Calculated properties

Formula & Space group & Method & Result \\
\hline
CsLi4CrTe4 & Imma & DFT (r2SCAN) & max. atomic moment 3.20 μB; μ0M 0.00 T; energy advantage of parallel spin alignment over the best alternative arrangement -3 meV per magnetic atom \\
Mo2MnSi2 & P4/mbm & DFT (r2SCAN) & max. atomic moment 3.66 μB; μ0M 0.00 T; magnitude of the spin polarization at the Fermi level 0.0 %; energy advantage of parallel spin alignment over the best alternative arrangement -263.1 meV per magnetic atom \\